Crystal & Symmetry & System & Theory & Remark & Result \\
\hline
gaseous Sn(OH)2 & - & name: dihydroxotin & binary-encounter-Bethe (BEB) theory on G0W0 levels//ωB97X-D3(BJ) & not checked against measurements & electron energy at the peak of the ionization cross section 76 eV \\
OH-terminated m-HfO2(-111) (terminal OH: 2.3 nm⁻², bridging OH: 2.3 nm⁻²) & - & Cl atom (in Cl4Ta; bonded to Ta, and to Hf of the surface; Cl-Ta 2.49 Å, Cl-surface Hf 2.59 Å) of the adsorbed product of the step O-H* + TaCl5 → O-TaCl4* + HCl, coverage 0.76 per nm² & PBEsol ΔSCF on r2SCAN+rVV10 geometries & not checked against measurements; the product may have lower forms & core-level Cl 2p3/2 binding-energy shift (relative to Cl bonded to Ta in gaseous TaCl5, a mean over 5 such atoms) -1.86 eV \\
Ru at the coherent interface of Rh(111) with Ru(0001) & - & one solute atom per 0.75 nm², matched at 1:1 surface cells, rotated by 0°, Ru strained by -0.6% and -0.6% & DFT (PBEsol) & the same calculation in r2SCAN missed its lab check; an idealized interface, with no sites tried inside the Ru; the conductor would break within itself first & Rice-Wang change in the work of separation per solute atom (negative if embrittling) (solute on the Ru fracture surface) 1.53 eV \\
orthorhombic Ni2Si & Pnma & B at a vacancy trap on the Ni sublattice, the lowest of the inequivalent Ni sites, B next to 8 Ni, one Si atom moved from its own site to a site of Ni & PBEsol on rescaled r2SCAN geometries & not checked against measurements; includes the vacancy's move to another kind of site & binding energy of interstitial B to the vacancy (positive if they attract, without zero-point energy) 0.82 eV; binding energy of interstitial B to the vacancy (positive if they attract, with zero-point energy from r2SCAN) 0.86 eV \\
diffusion of Mo along the (10-11)[1-210] symmetric tilt GB in hcp Ru & - & - & r2SCAN meta-GGA & this method missed its lab check & migration barrier of the pair of substitutional Mo and a vacancy on Ru sites (along [1-210]) 1.92 eV; migration barrier of the pair of substitutional Mo and a vacancy on Ru sites (along [10-1-2]) 2.58 eV \\
the aqueous cleavage of the In-O bond of In(OH)2(H2O)-OSi(OH)3 (a cluster model of a silicate of In) by HCl & - & 3 further explicit waters, etchant at 1 mol/L, its parts already together, a path on which the metal first binds the new group & ωB97M-V/SMD//B3LYP-D4 & this method missed its lab check; includes the metal's uptake of water; the metal may hold too few waters; forms with a further bridge, which can be much lower, were left out & Gibbs energy of the product complex relative to the separated reactants (25 °C) -78.8 kJ/mol \\
Q³ α-cristobalite SiO2(101) surface (4.9 SiOH nm⁻²) & - & band of the Hf-O stretch of OH bonded to Hf (one mode per cell) at the reacting site before the step Hf-O-H* + Zr(NMe2)4 → Hf-O-Zr(NMe2)3* + HNMe2 (earlier: HfCl4 binds at O-H and loses Cl as HCl, then H2O replaces the grafted group's Cl with OH, releasing HCl (three times)), 1.6 nm² cell & r2SCAN+rVV10 & - & mean length of the stretching bonds 1.917 Å; Cartesian force constant between the bond's two atoms (along the bond) 25.1 eV/Å² \\
amorphous In-Zn oxide (In:Zn = 1:3) & - & O atom (bonded to 1 In and 2 Zn; to 1 In and 3 Zn without the defect; 2.84 Å from the defect) at interstitial H (charge -1; as H on metal; nearest metals Zn at 1.6 Å, Zn at 1.7 Å, In at 3.0 Å, Zn at 3.0 Å and In at 3.1 Å) & HSE06 on r2SCAN geometries & such values missed their lab check; a learned potential made the glass; the structure isn't a minimum in HSE06; usually not the lowest form at this charge; the sign means little, as η is near 1 & quadrupole coupling C_Q of ¹⁷O 1.00 MHz \\
orthorhombic TiSi2 & Cmcm & vacancy-assisted potassium migration, on Si's site, paired with a vacancy of Si, axes a < c < b & PBEsol on r2SCAN geometries & not checked against measurements; activation energies built on it missed their lab check & migration barrier (along [100]) 2.02 eV; upper bound on the migration barrier (within the (010) plane) 2.21 eV; upper bound on the migration barrier (in all three dimensions) 3.39 eV; top of the highest hop in which the guest moves (above the lowest guest-vacancy pair) 2.02 eV \\
polar orthorhombic Hf0.5Zr0.5O2 with Ti substituting for 12.5% of the cations & - & (111) film at 0% biaxial strain, one quasi-random Hf14Zr14Ti4O64 cell, lowest unconstrained path found for polarization reversal in 32 formula units & r2SCAN meta-GGA & not checked against measurements; may be too low & switching barrier 24.7 meV per formula unit \\
clean (10-10) surface of GaN & - & surface Ga atom (bonded to 3 N, and to O of the adsorbate; 0.1 Å below the adsorbate-free surface's top heavy atom; one of 5 alike) beside reacted W(CO)6 (split into C6O5W (on Ga and N) and O (on Ga)), coverage 1.01 per nm² & PBEsol ΔSCF on r2SCAN+rVV10 geometries & its lab check passed, but had no case like this; its calibration, in a metal, may not carry over; other products may be lower & core-level Ga 2p3/2 binding energy (from the vacuum level of the adsorbate-free surface, calibrated to one measured line) 1121.96 eV \\
sinoite (Si2N2O) & - & nickel incorporated on the silicon sublattice, charge +1, spin 5/2, about C1 symmetry, nucleus: N with 2 Si at 1.75 Å and 1 Ni at 1.89 Å, 1.89 Å from the atom with the most spin, mean of 2 alike & r2SCAN on HSE06 geometries & - & quadrupole coupling eQVzz/h of ¹⁴N 2.46 MHz; net spin on the atom (in its Voronoi cell) 0.736 electrons \\
C diffusion along the Σ9 (111)/(-1-15)[1-10] asymmetric tilt grain boundary in fcc Cu & - & - & r2SCAN meta-GGA & this method missed its lab check; metastable, as the host can rebuild around the defect & segregation energy from its most stable site in bulk Cu (negative if bound) -0.67 eV \\
hydroxylated α-Al2O3(0001) surface with 15.3 bridging OH groups per nm² & - & F atom (in a molecule with no bond to the surface; bonded to H; accepting 2 H bonds from O, donating an H bond to O) of intact adsorbed HF, coverage 0.73 per nm² & HSE06 ΔSCF on r2SCAN+rVV10 geometries & not checked against measurements & core-level F 1s binding-energy shift (relative to F bonded to H in gaseous HF) -4.64 eV \\
wurtzite AlN & - & titanium–zinc defect pair (Ti_Al–Zn_Al), charge +1, spin 1/2, about Cs symmetry, nucleus: Al with 4 N at 1.87 to 1.91 Å, 1.91 Å from the atom with the most spin & PBEsol on HSE06 geometries & the isotropic part lacks core polarization & isotropic ²⁷Al hyperfine coupling a -15.3 MHz; axial ²⁷Al hyperfine coupling b (A∥ = a + 2b) 0.85 MHz \\
gaseous GeHMeCl & - & name: chlorohydrido(methyl)germanium & binary-encounter-Bethe (BEB) theory on G0W0 levels//ωB97X-D3(BJ) & not checked against measurements & electron energy at the peak of the ionization cross section 64 eV \\
wurtzite-structure Al0.75Sc0.25N with 6.25% cation-site occupancy by silicon and 2.08% charge-compensating metal-site vacancies & - & (0001) film at +1% biaxial strain, one quasi-random Al32Sc12Si3N48 cell, uniform polarization reversal through the layered hexagonal structure & r2SCAN meta-GGA & the same calculation in r2SCAN+rVV10 missed its lab check; real films switch at far lower fields & intrinsic coercive field from the path's steepest slope (forward) 23.5 MV/cm; intrinsic coercive field from the path's steepest slope (backward) 24.6 MV/cm \\
gaseous Mo((CH3)3CN)2(CH3)Cl & - & - & ωB97X-D3(BJ) & - & dipole moment 3.82 D \\
BN & F-43m & Co on B's site, net spin 2 μB at charge 0 and 3 μB at charge -1 & HISS & this method missed its lab check & transition level above valence band (0/-1) 2.31 eV; transition level below conduction band (0/-1) 4.34 eV \\
alpha-quartz GeO2 & P3121 & Al on Ge's site, net spin 2 μB at charge +1 and 1 μB at charge 0, in a metastable form at charge +1 & r2SCAN meta-GGA & one charge would lose its carrier to a band; such energies were too low in their lab check & vertical emission energy if radiative (electron capture at charge +1) 3.86 eV; vertical photoionization energy (hole release from charge +1) 0.36 eV \\
cyclo[C(CH3)(SiH)CHCHCHCH](ads) → MeCp(ads) + SiH(ads) on HfSi(210) with Si termination (b < c < a setting) & - & - & rev-vdW-DF2 & this method missed its lab check & activation barrier from the adsorbed reactant 0.55 eV \\
OH-terminated m-ZrO2(001) (7.5 bridging OH nm⁻²) & - & surface Zr atom (bonded to 6 O, and to O of the adsorbate; 1.1 Å below the adsorbate-free surface's top heavy atom) beside the adsorbed product of the step O-Hf(NEtMe)3* + H2O → O-Hf(NEtMe)2(OH)* + HNEtMe (earlier: Hf(NEtMe)4 binds at O-H and loses NEtMe as HNEtMe), coverage 0.93 per nm² & HSE06 ΔSCF on r2SCAN+rVV10 geometries & its lab check passed, but had no case like this; its calibration, in a metal, may not carry over; the product may have lower forms; less sure for a transition metal in a compound & core-level Zr 3d5/2 binding energy (from the vacuum level of the adsorbate-free surface, calibrated to one measured line) 186.59 eV \\
F diffusion along the Σ5 (310)[001] symmetric tilt grain boundary in bcc W & - & - & RPBE & the same calculation in r2SCAN missed its lab check & segregation energy from its most stable site in bulk W (negative if bound) -2.56 eV \\
4H-SiC & - & ruthenium interstitial defect, net spin 0 μB at charge 0 and 1 μB at charge -1 & HISS & one charge is never the lowest (negative U); this method missed its lab check & transition level above valence band (0/-1) 2.57 eV; transition level below conduction band (0/-1) 1.11 eV \\